Computed values

formula & symmetry & functional & net magnetic moment μ [μB per atom] \\
\hline
BiMgZnSc3S8 & No. 160 & HSE06 hybrid DFT & 0.00 \\
NbAs & No. 109 & r2SCAN meta-GGA & 0.00 \\
LiZrPtIn & F-43m & HSE06 hybrid DFT & 0.00 \\
Cu7Pd2Te12 & No. 162 & r2SCAN+rVV10 & 0.00 \\
columbite NiNb2O6 & - & r2SCAN+U & 0.00 \\
Zn3AsP & No. 137 & HSE06 hybrid DFT & 0.00 \\
Ti3SnO & No. 63 & r2SCAN meta-GGA & 0.00 \\
Pb2FeOsO6 & No. 107 & HSE06 hybrid DFT & 0.20 \\
CaGe3Se4 & No. 146 & B3LYP & 0.00 \\
CaAg2SiSe4 & No. 23 & r2SCAN meta-GGA & 0.00 \\
Y2Au2In & No. 127 & r2SCAN meta-GGA & 0.00 \\
KSb3S5 & No. 14 & r2SCAN+rVV10 & 0.00 \\
Y7Ta3O18 & No. 2 & r2SCANh & 0.00 \\
Ta4O7F5 & No. 12 & r2SCAN meta-GGA & 0.00 \\
α-La2W2O9 & - & HSE06 hybrid DFT & 0.00 \\
Mg7Si2B10 & Pmn21 & r2SCAN meta-GGA & 0.00 \\